| crystal | space group | system | theory | electron affinity (EA) [eV] |
|---|---|---|---|---|
| Hf3Pt2Se10 | C2/m | two-dimensional structure, 2 layers | HSEsol | 4.60 |